Calculated properties

polar orthorhombic (Pca21) Hf0.5Zr0.5O2 with Ba on 3.12% of the cation sites and compensating vacancies on 1.56% of the O sites, clamped to the polar phase's (111) plane at 0% biaxial strain, in its own lowest orientation, one quasi-random Zr16Hf15BaO63 cell; HSE06 on r2SCAN+rVV10 geometries (remark: not checked against measurements); highest occupied energy level vs. that of the ferroelectric Pca2_1 film, aligned on the anions: 0.00 eV; conduction-band offset relative to the polar Pca21 film (anion-aligned): 0.00 eV